Calculated properties

Cu3Au-type Ni3Pt; PET-OMat-S (machine-learned potential); shear modulus (Hill average) 89.00 GPa; Young's modulus (Hill average) 233.5 GPa; elastic constant C11 284.3 GPa; elastic constant C12 168.1 GPa; elastic constant C44 118.5 GPa
vacancy-ordered double perovskite Cs2PtCl6; PET-OMat-S (machine-learned potential); shear modulus (Hill average) 6.75 GPa; Young's modulus (Hill average) 16.96 GPa; elastic constant C11 19.23 GPa; elastic constant C12 7.80 GPa; elastic constant C44 7.54 GPa; Poisson's ratio (Hill average) 0.257
B6N5P (P-6m2); GFN1-xTB (tight binding); shear modulus (Hill average) 54.50 GPa; Young's modulus (Hill average) 141.8 GPa; elastic constant C11 663.1 GPa; elastic constant C12 312.6 GPa; elastic constant C13 5.29 GPa; elastic constant C33 16.95 GPa
HgZn3O4 (P3m1); SevenNet-0 (machine-learned potential); shear modulus (Hill average) 25.38 GPa; Young's modulus (Hill average) 70.90 GPa; elastic constant C11 144.2 GPa; elastic constant C12 93.12 GPa; elastic constant C13 90.19 GPa; elastic constant C33 205.4 GPa
NbAs (I4_1md); GGA-PBE; shear modulus (Hill average) 77.59 GPa; Young's modulus (Hill average) 200.2 GPa; elastic constant C11 262.4 GPa; elastic constant C12 131.4 GPa; elastic constant C13 113.5 GPa; elastic constant C33 206.9 GPa
In2GaAlO6 (Cm); MACE-MPA-0 (machine-learned potential); shear modulus (Hill average) 40.77 GPa; Young's modulus (Hill average) 107.8 GPa; Poisson's ratio (Hill average) 0.322; longitudinal speed of sound in a polycrystal 5.212 km/s; transverse speed of sound in a polycrystal 2.670 km/s; elastic Debye temperature 386.1 K
TaNbP2 (P1); PET-MAD-S 1.6+D3(BJ) (machine-learned potential); shear modulus (Hill average) 102.8 GPa; Young's modulus (Hill average) 257.2 GPa; highest zone-centre vibration of the computed cell 393.4 cm⁻¹; energy relative to the C2 order 0.780 meV/atom; Poisson's ratio (Hill average) 0.252; longitudinal speed of sound in a polycrystal 5.883 km/s
GeSSe (P3m1); r2SCAN+D3(BJ); shear modulus (Hill average) 24.83 GPa; Young's modulus (Hill average) 61.76 GPa; elastic constant C11 152.5 GPa; elastic constant C12 44.11 GPa; elastic constant C13 10.91 GPa
Ti3AlGe (Pm-3m); PET-MAD-S 1.6 (machine-learned potential); shear modulus (Hill average) 28.83 GPa; Young's modulus (Hill average) 78.41 GPa; elastic constant C11 254.5 GPa; elastic constant C12 12.58 GPa; elastic constant C44 4.17 GPa; Poisson's ratio (Hill average) 0.360
VFeP (F-43m); AM05; shear modulus (Hill average) 121.6 GPa; Young's modulus (Hill average) 311.6 GPa; elastic constant C11 383.9 GPa; elastic constant C12 164.2 GPa; elastic constant C44 130.1 GPa
Mo7Ag (C2/m); EAM (force field); shear modulus (Hill average) 107.9 GPa; Young's modulus (Hill average) 277.1 GPa
NbCo2Cu (P3m1); MACE-MPA-0 (machine-learned potential); shear modulus (Hill average) 42.21 GPa; Young's modulus (Hill average) 115.1 GPa; elastic constant C11 210.8 GPa; elastic constant C12 159.9 GPa; elastic constant C13 70.06 GPa; elastic constant C33 248.1 GPa
zinc-blende AlP (F-43m); GGA-PBE; shear modulus (Hill average) 47.24 GPa; Young's modulus (Hill average) 119.0 GPa; elastic constant C11 125.3 GPa; elastic constant C12 60.88 GPa; elastic constant C44 61.06 GPa
Ga2AlSb2As (P3m1); PET-OMAD-S (machine-learned potential); shear modulus (Hill average) 28.98 GPa; Young's modulus (Hill average) 73.67 GPa; elastic constant C11 97.58 GPa; elastic constant C12 34.16 GPa; elastic constant C13 28.14 GPa; elastic constant C33 106.3 GPa
Cs2AgCuO2 (C2/m); MACE-MPA-0 (machine-learned potential); shear modulus (Hill average) 5.45 GPa; Young's modulus (Hill average) 14.85 GPa; Poisson's ratio (Hill average) 0.362; longitudinal speed of sound in a polycrystal 2.370 km/s; transverse speed of sound in a polycrystal 1.102 km/s; elastic Debye temperature 120.3 K
Zn5S2Se2Te (Imm2); SevenNet-l3i5 (machine-learned potential); shear modulus (Hill average) 22.54 GPa; Young's modulus (Hill average) 59.99 GPa; Poisson's ratio (Hill average) 0.331; longitudinal speed of sound in a polycrystal 4.303 km/s; transverse speed of sound in a polycrystal 2.164 km/s; elastic Debye temperature 252.8 K
Ag3AsO3 (R3c); SevenNet-0 (machine-learned potential); shear modulus (Hill average) 18.86 GPa; Young's modulus (Hill average) 51.57 GPa; elastic constant C11 84.99 GPa; elastic constant C12 47.81 GPa; elastic constant C13 53.84 GPa; elastic constant C33 109.0 GPa
Mg2Co3O5 (Imm2); rigid-ion Morse (force field); shear modulus (Hill average) 31.69 GPa; Young's modulus (Hill average) 87.36 GPa; Poisson's ratio (Hill average) 0.378; longitudinal speed of sound in a polycrystal 6.204 km/s; transverse speed of sound in a polycrystal 2.745 km/s; elastic Debye temperature 402.2 K
ScAlN2 (P4/mmm); PET-OMat-S (machine-learned potential); shear modulus (Hill average) 164.1 GPa; Young's modulus (Hill average) 390.2 GPa; elastic constant C11 454.7 GPa; elastic constant C12 55.06 GPa; elastic constant C13 123.8 GPa; elastic constant C33 368.3 GPa
Li2PbIn (I4/mmm); PET-MAD-S 1.6 (machine-learned potential); shear modulus (Hill average) 14.82 GPa; Young's modulus (Hill average) 38.96 GPa; highest zone-centre vibration of the computed cell 308.4 cm⁻¹; energy relative to the P4/mmm order with 67% unlike pairs -1.829 meV/atom; Poisson's ratio (Hill average) 0.315; longitudinal speed of sound in a polycrystal 2.857 km/s
BiSbS3 (C2/m); PBE+D3(BJ); shear modulus (Hill average) 24.07 GPa; Young's modulus (Hill average) 59.43 GPa
CdMg3S2Se2 (P3m1); PET-OMAD-S (machine-learned potential); shear modulus (Hill average) 14.23 GPa; Young's modulus (Hill average) 39.09 GPa; elastic constant C11 71.85 GPa; elastic constant C12 45.25 GPa; elastic constant C13 37.60 GPa; elastic constant C33 79.74 GPa
ScSb3SeTe5 (Cm); MACE-MPA-0+D3(BJ) (machine-learned potential) (remark: doubtful: it relaxed to a cell whose proportions differ from the given one's by over 8%); shear modulus (Hill average) 17.29 GPa; Young's modulus (Hill average) 44.30 GPa; Poisson's ratio (Hill average) 0.281; longitudinal speed of sound in a polycrystal 2.933 km/s; transverse speed of sound in a polycrystal 1.619 km/s; elastic Debye temperature 176.1 K
wurtzite CdTe (P6_3mc); r2SCAN+D3(BJ); shear modulus (Hill average) 13.39 GPa; Young's modulus (Hill average) 36.33 GPa; elastic constant C11 60.88 GPa; elastic constant C12 35.49 GPa; elastic constant C13 28.72 GPa; vs lab value: CdTe (F-43m): shear modulus = 14.2 GPa; CdTe (zincblende, F-43m): Young's modulus = 37 GPa
Hg3S2Se (P3m1); SevenNet-l3i5 (machine-learned potential); shear modulus (Hill average) 12.96 GPa; Young's modulus (Hill average) 35.58 GPa; elastic constant C11 64.92 GPa; elastic constant C12 40.24 GPa; elastic constant C13 34.16 GPa; elastic constant C33 71.85 GPa
Na3BiSe4 (I-43m); LDA; shear modulus (Hill average) 5.55 GPa; Young's modulus (Hill average) 15.45 GPa; elastic constant C11 33.73 GPa; elastic constant C12 18.69 GPa; elastic constant C44 4.52 GPa; Poisson's ratio (Hill average) 0.391
AlB2-type YB2; PET-OMAD-S (machine-learned potential); shear modulus (Hill average) 139.6 GPa; Young's modulus (Hill average) 321.5 GPa; elastic constant C11 329.1 GPa; elastic constant C12 50.48 GPa; elastic constant C13 78.29 GPa; elastic constant C33 312.6 GPa
Ta2NbCN2 (Pm); MACE-MPA-0 (machine-learned potential); shear modulus (Hill average) 83.11 GPa; Young's modulus (Hill average) 226.2 GPa; Poisson's ratio (Hill average) 0.361; longitudinal speed of sound in a polycrystal 5.708 km/s; transverse speed of sound in a polycrystal 2.662 km/s; elastic Debye temperature 393.4 K
GaAlPSb (Pmm2); PET-OMat-S (machine-learned potential); shear modulus (Hill average) 35.59 GPa; Young's modulus (Hill average) 88.88 GPa; Poisson's ratio (Hill average) 0.249; Vickers hardness (empirical estimate) 5.374 GPa; longitudinal speed of sound in a polycrystal 5.090 km/s; transverse speed of sound in a polycrystal 2.944 km/s
KCdBi (P4/nmm); LDA; shear modulus (Hill average) 12.56 GPa; Young's modulus (Hill average) 32.82 GPa; elastic constant C11 54.77 GPa; elastic constant C12 17.17 GPa; elastic constant C13 17.26 GPa; elastic constant C33 43.17 GPa
Hf3WC4 (Pm-3m); MACE-MPA-0 (machine-learned potential); shear modulus (Hill average) 214.9 GPa; Young's modulus (Hill average) 525.1 GPa; elastic constant C11 643.7 GPa; elastic constant C12 150.1 GPa; elastic constant C44 195.9 GPa
In3AlN4 (R3m); GGA-PBEsol; shear modulus (Hill average) 59.97 GPa; Young's modulus (Hill average) 158.4 GPa; elastic constant C11 240.6 GPa; elastic constant C12 101.4 GPa; elastic constant C13 87.99 GPa; elastic constant C33 292.9 GPa